First-principles data

- bare (100) face of TiN vs. amorphous Al$_2$O$_3$ with 7.2 OH per nm², initial uptake of bis(ethylbenzene)molybdenum after the inhibitor acetic acid (100 Pa; a layer with a one-molecule gap in each cell wherever it stays), at 10 Pa precursor: transition-state theory on rev-vdW-DF2//r2SCAN+rVV10 (no better than guessing on published processes) (remark: this method missed its lab check on sticking probabilities; first steps on ideal surfaces, not a film's selectivity; one patch of a glass that a learned potential made; the slab has a lower form; this approach missed its lab check on selectivity; uptake on Al2O3 is rough; uptake on TiN(100) is rough) log10(rate on TiN(100) / rate on Al$_2$O$_3$) at 150 °C -12.8, log10(rate on TiN(100) / rate on Al$_2$O$_3$) at 250 °C -10.5, log10(rate on TiN(100) / rate on Al$_2$O$_3$) at 350 °C -8.9